{"formula": "Ca2PtAu", "sg": "Amm2", "xc": "DFT (r2SCAN)", "largest Ca–ligand distance in the first coordination shell [Å]": 3.093}
{"formula": "CaAuGa", "sg": "Pnma, orthorhombic", "xc": "DFT (r2SCAN)", "largest Ca–ligand distance in the first coordination shell [Å]": 3.821}
{"formula": "CaPdSn2", "sg": "Cmcm, orthorhombic", "case": "at p = 6 GPa", "xc": "DFT (r2SCAN)", "largest Ca–ligand distance in the first coordination shell [Å]": 3.499, "ΔV/V0 [%]": -7.404}
{"formula": "CaGa4O7", "sg": "C2/c", "case": "+1.6% uniaxial strain along [100]", "xc": "DFT (r2SCAN)", "largest Ca–ligand distance in the first coordination shell [Å]": 2.387, "mean strain normal to the load axis [%]": -0.508}
{"formula": "Ca3Y", "sg": "Cmmm, orthorhombic", "case": "at p = 4 GPa", "xc": "DFT (r2SCAN)", "largest Ca–ligand distance in the first coordination shell [Å]": 4.221, "ΔV/V0 [%]": -14.04}
{"formula": "BaCa2Sn", "sg": "Cmcm, orthorhombic", "case": "(001) plane strained biaxially by -0.8%", "xc": "DFT (r2SCAN)", "largest Ca–ligand distance in the first coordination shell [Å]": 3.270, "strain component in the direction normal to (001) [%]": 1.021}
{"formula": "CaN6", "sg": "Fddd, orthorhombic", "case": "(100) plane strained biaxially by -3.6%", "xc": "hybrid DFT (HSE06)", "largest Ca–ligand distance in the first coordination shell [Å]": 2.614, "strain component in the direction normal to (100) [%]": 2.758}
{"formula": "Ca3Ag4In2", "sg": "C2/m, monoclinic", "case": "+1.2% [100] uniaxial strain", "xc": "DFT (r2SCAN)", "largest Ca–ligand distance in the first coordination shell [Å]": 3.836, "mean strain normal to the load axis [%]": -0.410}
{"formula": "ordered Sr0.5Ca0.5Mg2O3", "sg": "C2/m, monoclinic", "case": "(001) plane strained biaxially by +0.5%", "xc": "hybrid DFT (HSE06)", "largest Ca–ligand distance in the first coordination shell [Å]": 2.645, "strain component in the direction normal to (001) [%]": -0.271}
{"formula": "CaOF", "sg": "C2/m", "case": "+1.2% biaxial strain in the (001) plane", "xc": "hybrid DFT (HSE06)", "largest Ca–ligand distance in the first coordination shell [Å]": 2.451, "strain component in the direction normal to (001) [%]": -1.155}
{"formula": "Ca2Ni6Cu3Ag", "sg": "Imm2, orthorhombic", "xc": "DFT (r2SCAN)", "largest Ca–ligand distance in the first coordination shell [Å]": 3.274}
{"formula": "BaCaAl4O8", "sg": "Pm", "case": "-0.75% biaxial strain in the (100) plane", "xc": "hybrid DFT (HSE06)", "largest Ca–ligand distance in the first coordination shell [Å]": 2.933, "strain component in the direction normal to (100) [%]": 0.407}
{"formula": "orthorhombic CaVO3", "sg": "Pnma", "case": "at 2 GPa", "xc": "DFT (r2SCAN)", "largest Ca–ligand distance in the first coordination shell [Å]": 2.611, "ΔV/V0 [%]": -1.000}
{"formula": "CaSc2O4", "sg": "Pnma, orthorhombic", "case": "+3% [010] uniaxial strain", "xc": "DFT (r2SCAN)", "largest Ca–ligand distance in the first coordination shell [Å]": 2.646, "mean strain normal to the load axis [%]": -0.739}
{"formula": "Ca4Sn2S3O5", "sg": "Pm, monoclinic", "case": "(001) plane strained biaxially by -1%", "xc": "hybrid DFT (HSE06)", "largest Ca–ligand distance in the first coordination shell [Å]": 2.752, "strain component in the direction normal to (001) [%]": 0.788}
{"formula": "CaV2O6", "sg": "C2/m", "case": "-1% uniaxial strain along [010]", "xc": "DFT (r2SCAN)", "largest Ca–ligand distance in the first coordination shell [Å]": 2.351, "mean strain normal to the load axis [%]": 0.523}